Task: estimate the Boltzmann transport at a constant relaxation time (r2SCAN's bands fitted to HSE06's, without spin-orbit coupling) result for PtNa2H4 (space group I4/mmm, #139) (temperature: 600, bands: hse06, doping: 21).
Answer: p-type power factor maximised over carrier concentration at 600 K for a 10 fs scattering time 30.2 μW/(cm K²), (S²σ)_max for hole doping along the highest-PF axis (CRTA, τ = 10 fs, T = 600 K) 59.1 μW/(cm K²) and p-type power factor anisotropy at 600 K (best-axis peak over worst-axis value at the same doping) 3.6